| Formula | System | Theory | Remark | Result |
|---|---|---|---|---|
| W-substitutional Cd in freestanding ML 2H-WS2 | - | HSE06 | such sites, shapes and spins missed their lab check | Bader net charge on cadmium in charge state -1 0.93 e; Cd–S bond length to the nearest neighbor (q = -2) 2.59 Å; Bader net charge on cadmium in charge state -2 0.95 e |
| ferroelectric NbLiO3 | cadmium-for-lithium substitution | r²SCAN | - | cadmium Bader net charge at a total defect charge of +1 1.34 e |